First-principles data

| Crystal | System | Method | Remark | H(298 K) − ΣH(free reactants, 298 K) [kJ/mol] |
|---|---|---|---|---|
| the reactant complex of the gas-phase protolysis AlF3 + (CH3)3CNH2 → Al((CH3)3CNH)F2 + HF | singlet | r²SCAN-D4//ωB97X-D3(BJ) | not checked against measurements | -190.2 |
| pre-reactive complex for the protonolysis reaction Ta(CH3O)2(NH2)3 + NH3 → Ta(CH3O)(NH2)4 + CH3OH in the gas phase | singlet | PW6B95-D3(BJ)//ωB97X-D3(BJ) | not checked against measurements | -19.7 |
| the reactant complex of the gas-phase ligand exchange WHCl4 + BH3 → WH2Cl3 + BH2Cl | doublet | ωB97M-V//ωB97X-D3(BJ) (ωB97X-V for some structures) | not checked against measurements; strong spin-orbit coupling is left out | -101.5 |
| reactant adduct in the vapor-phase ligand-exchange step Ni(C2H5)Cl + Zn(C2H5)2 → Ni(C2H5)2 + Zn(C2H5)Cl | singlet | PBE0-D3(BJ)//ωB97X-D3(BJ) | not checked against measurements | -67.6 |
| reactant complex of the gas-phase abstraction Rh(EtCp)(CO)2 + NH2 → Rh(cyclo[C(CH2CH2)CHCHCHCH])(CO)2 + NH3 | doublet | PBE0-D3(BJ)//ωB97X-D3(BJ) | not checked against measurements | -12.7 |
| the reactant complex of the gas-phase oxidative addition Ru(C2H5)Cp(CO) + HF → RuH(C2H5)CpF(CO) | singlet | PBE0-D3(BJ)//ωB97X-D3(BJ) | not checked against measurements | -35.0 |
| intermediate of the gas-phase ligand exchange Hf(N(CH3)2)4 + AlI3 → Hf(N(CH3)2)3I + Al(N(CH3)2)I2 | singlet, with both the old and the new bonds, off the path | PW6B95-D3(BJ)//ωB97X-D3(BJ) | not checked against measurements | -205.7 |
| pre-reaction complex of the gas-phase protolysis ZrCl4 + CH3C(O)OH → Zr(CH3C(O)O)Cl3 + HCl | singlet | PW6B95-D3(BJ)//ωB97X-D3(BJ) | not checked against measurements | -80.1 |
| gas-phase IrH2F4 + AlH3 ligand-exchange product complex before dissociation into IrH3F3 and AlH2F | doublet | r²SCAN-D4//ωB97X-D3(BJ) | not checked against measurements; a species has a lower, rearranged form; strong spin-orbit coupling is left out | -487.1 |
| gas-phase AlF3 + SiCl(CH3)3 ligand-exchange product complex before dissociation into AlClF2 and SiF(CH3)3 | singlet | r²SCAN-D4//ωB97X-D3(BJ) | not checked against measurements | -125.0 |
| pre-reactive complex for the oxidative addition reaction RhCl3 + HBr → RhHBrCl3 in the gas phase | singlet | r²SCAN-D4//ωB97X-D3(BJ) | not checked against measurements; a ground state's spin is unsure | -49.8 |
| product complex of the gas-phase protolysis RuOF4 + (CH3)2NNH2 → RuO(CH3N(CH3)NH)F3 + HF | singlet | ωB97M-V//ωB97X-D3(BJ) | not checked against measurements | -143.2 |
| gas-phase Hf(CH3)Cl3 + Al(CH3)3 ligand-exchange product complex before dissociation into Hf(CH3)2Cl2 and Al(CH3)2Cl | singlet | PW6B95-D3(BJ)//ωB97X-D3(BJ) | not checked against measurements | -68.3 |
| product complex of the gas-phase ligand exchange Cu(dmap)2 + Zn(C2H5)2 → Cu(C2H5)(dmap) + Zn(C2H5)(dmap) | doublet; dmap: 1-dimethylamino-2-propoxide | r²SCAN-D4//ωB97X-D3(BJ) | not checked against measurements | -118.2 |
| reactant complex of the gas-phase addition Mo((CH3)3CN)2(N(CH3)2)2 + BH3 → MoH(BH2NC(CH3)3)((CH3)3CN)(N(CH3)2)2 | singlet | PBE0-D3(BJ)//ωB97X-D3(BJ) | not checked against measurements | -175.8 |
| gas-phase Ti(CH3)2Br2 + Al(CH3)3 ligand-exchange product complex before dissociation into Ti(CH3)3Br and Al(CH3)2Br | singlet | PBE0-D3(BJ)//ωB97X-D3(BJ) | not checked against measurements | -51.4 |